MgSn5O6 (space group P4mm), under biaxial strain of +1.5% in the (001) plane, other dimensions fixed by CHGNet 0.3.0+D3(BJ) (machine-learned potential) -> E(ε) − E(0) 2.607 meV per atom, average in-plane normal stress (+ tensile, − compressive) 1.482 GPa
BaCaFe2O6 (space group P4/mmm) by PBE -> mass density 5.478 g/cm³, mean nearest-neighbour distance 2.077 Å, a 3.888 Å, unit-cell parameter c 7.723 Å, mean distance d_avg of the 12 nearest atoms from the Ba site 2.805 Å
Au2CoIn (space group P3m1) by PBEsol -> DOS within ~0.2 eV of EF 0.877 states/eV per atom, average Fermi velocity 2.816 10⁵ m/s, spin polarization ratio near the Fermi energy -64.12 %, highest spin magnetic moment among all atomic sites 1.499 μB, directionally averaged bare plasma frequency 5.128 eV, basal-plane Drude plasma energy ħω_p 5.088 eV
B2 PtAl (space group Pm-3m), +1.5% biaxial strain in the (001) plane, other dimensions held by LDA -> DOS within ~0.2 eV of EF 0.338 states/eV per atom, E(ε) − E(0) 8.177 meV per atom, average in-plane normal stress (+ tensile, − compressive) 6.070 GPa
LiNbO3-type manganese metastannate, (0001) in-plane biaxial strain of +2% by LDA -> magnetic moment 0.00 μ_B/atom
Sr2MoCrO6 (space group P4/mmm), (001) in-plane biaxial strain of +2% by LDA (remark: not the ground state) -> magnetic moment 0.22 μ_B/atom
CoNiCu (space group I4mm), (100) in-plane biaxial strain of +2% by revPBE -> magnetic moment 0.74 μ_B/atom
Cr4S3OBr4, 2D form, in-plane strain: +1%, biaxial by PBE+U (remark: doubtful) -> EA 5.38 eV
gallium(III) phosphide (space group R-3m), at a pressure of 12 GPa by revPBE+D3(BJ) -> harmonic mean of the directional hole effective masses 0.252 mₑ; vs experiment: GaP (F-43m) at ambient pressure: hole mass 0.6 m_e (single value)
In2GaPAs2 (space group P3m1) by PET-OMAD-S (machine-learned potential) -> mean atomic volume 25.5 Å3/atom
NaMg14V (space group P-6m2) by WC -> DOS within ~0.4 eV of EF 0.520 states/eV per atom, spin polarization ratio near the Fermi energy 11.60 %, highest spin magnetic moment among all atomic sites 2.449 μB
Ge4Si (space group Imma), -3% biaxial strain in the (010) plane by SevenNet-l3i5 (machine-learned potential) -> E(ε) − E(0) 16.41 meV per atom, average in-plane normal stress (+ tensile, − compressive) -3.852 GPa